| formula | symmetry | method | remark | result |
|---|---|---|---|---|
| indium metaphosphate | Cc | r²SCAN | signs depend on the cell's orientation | d32 (SHG) -0.78 pm/V; d33 (SHG) 0.74 pm/V; d11 (SHG) -0.19 pm/V; d31 (SHG) 0.17 pm/V; d13 (SHG) 0.15 pm/V; d12 (SHG) -0.08 pm/V |
| Au3P11 | Cm | r²SCAN | signs depend on the cell's orientation | d32 (SHG) 60.1 pm/V; d11 (SHG) -50.9 pm/V; d33 (SHG) -44.9 pm/V; d13 (SHG) 2.84 pm/V; d31 (SHG) -1.94 pm/V; d12 (SHG) -0.95 pm/V |
| AgHg2AlS4 | I-42m | r²SCAN | signs depend on the cell's orientation | d14 (SHG) -38.3 pm/V |
| Cs4Sb2O5 | Cm | r²SCAN | signs depend on the cell's orientation | d33 (SHG) -1.24 pm/V; d32 (SHG) -1.10 pm/V; d13 (SHG) -0.62 pm/V; d31 (SHG) 0.28 pm/V; d11 (SHG) -0.24 pm/V; d12 (SHG) 0.06 pm/V |
| LiNbO3-type lithium tantalate | - | r²SCAN | signs depend on the cell's orientation | d33 (SHG) -14.0 pm/V; d31 (SHG) -2.47 pm/V; d22 (SHG) 0.45 pm/V |
| cesium tetrabromothallate(III) | P2_12_12_1 | r²SCAN | signs depend on the cell's orientation | d14 (SHG) -6.00 pm/V |
| GeSiON2 | P21 | r²SCAN | signs depend on the cell's orientation | d22 (SHG) 2.66 pm/V; d16 (SHG) -1.84 pm/V; d23 (SHG) -1.06 pm/V; d14 (SHG) -0.14 pm/V |
| Hg3Se2Cl2 | I2_13 | r²SCAN | signs depend on the cell's orientation | d14 (SHG) -0.77 pm/V |
| NaCu2NbS4 | Ama2 | r²SCAN | signs depend on the cell's orientation | d31 (SHG) 8.32 pm/V; d32 (SHG) -6.43 pm/V; d33 (SHG) -0.81 pm/V |
| BiAl(BO3)2 | C2 | r²SCAN | signs depend on the cell's orientation | d14 (SHG) -2.41 pm/V; d22 (SHG) -1.99 pm/V; d16 (SHG) -0.22 pm/V; d23 (SHG) 0.12 pm/V |
| K3LiP2O7 | C222_1 | r²SCAN | signs depend on the cell's orientation | d14 (SHG) 0.04 pm/V |
| TeSe3O | P1 | r²SCAN | signs depend on the cell's orientation | d32 (SHG) 11.0 pm/V; d31 (SHG) 8.47 pm/V; d12 (SHG) -4.24 pm/V; d22 (SHG) -1.09 pm/V |
| AlTiNbO6 | P42nm | r²SCAN | signs depend on the cell's orientation | d33 (SHG) 4.48 pm/V; d31 (SHG) -2.06 pm/V |
| langasite-type Ba3Zn3(TeO6)(PO4)2 | - | r²SCAN | signs depend on the cell's orientation | d11 (SHG) -1.35 pm/V |
| Li2SnSe3 | Cc | r²SCAN | signs depend on the cell's orientation | d33 (SHG) 29.2 pm/V; d11 (SHG) 8.43 pm/V; d13 (SHG) 7.14 pm/V; d32 (SHG) -6.73 pm/V; d31 (SHG) -4.77 pm/V; d12 (SHG) -2.72 pm/V |
| Mg2Sn2AsP3 | C2 | r²SCAN | signs depend on the cell's orientation | d16 (SHG) -49.6 pm/V; d23 (SHG) 48.2 pm/V; d14 (SHG) 40.6 pm/V; d22 (SHG) 1.78 pm/V |
| CaZnOSe | P6_3mc | r²SCAN | signs depend on the cell's orientation | d33 (SHG) -6.44 pm/V; d31 (SHG) -2.17 pm/V |
| La3AgGeS7 | P6_3 | r²SCAN | signs depend on the cell's orientation | d31 (SHG) 5.54 pm/V; d33 (SHG) -3.10 pm/V |
| Ag2CdSiS4 | Pmn2_1 | r²SCAN | signs depend on the cell's orientation | d33 (SHG) 16.1 pm/V; d32 (SHG) -4.78 pm/V; d31 (SHG) -3.21 pm/V |
| Ba3GeO5 | P-43m | r²SCAN | signs depend on the cell's orientation | d14 (SHG) 6.05 pm/V |
| lithium barium orthosilicate | P6_3cm | r²SCAN | signs depend on the cell's orientation | d33 (SHG) -2.04 pm/V; d31 (SHG) 0.52 pm/V |
| K2CaZr(C2O4)4·8H2O | I-4 | r²SCAN | signs depend on the cell's orientation | d31 (SHG) 0.46 pm/V; d14 (SHG) 0.07 pm/V |
| Lu3TaO7 | C222_1 | r²SCAN | signs depend on the cell's orientation | d14 (SHG) -0.24 pm/V |
| 6H-silicon carbide | P6_3mc | r²SCAN | signs depend on the cell's orientation | d33 (SHG) -10.5 pm/V; d31 (SHG) 5.76 pm/V |
| Ag3TaS4 | P-43m | r²SCAN | signs depend on the cell's orientation | d14 (SHG) -2.84 pm/V |
| K3TaF8 | P63mc | r²SCAN | signs depend on the cell's orientation | d33 (SHG) 0.23 pm/V; d31 (SHG) -0.07 pm/V |
| TeOF2 | P2_1 | r²SCAN | signs depend on the cell's orientation | d22 (SHG) -0.87 pm/V; d14 (SHG) 0.78 pm/V; d23 (SHG) -0.75 pm/V; d16 (SHG) 0.19 pm/V |
| potassium dithionate | P321 | r²SCAN | signs depend on the cell's orientation | d11 (SHG) -0.07 pm/V |
| Ba5(BO3)3Cl | C222_1 | r²SCAN | signs depend on the cell's orientation | d14 (SHG) -0.58 pm/V |
| Na3Ca3AlP4 | P6_3mc | r²SCAN | signs depend on the cell's orientation | d33 (SHG) 21.9 pm/V; d31 (SHG) -11.4 pm/V |
| SrBe3O4 | P-62c | r²SCAN | signs depend on the cell's orientation | d11 (SHG) 0.79 pm/V |
| InTaF6 | P1 | r²SCAN | signs depend on the cell's orientation | d22 (SHG) -0.23 pm/V; d33 (SHG) 0.23 pm/V; d31 (SHG) -0.08 pm/V; d16 (SHG) 0.07 pm/V; d32 (SHG) -0.07 pm/V; d12 (SHG) 0.06 pm/V |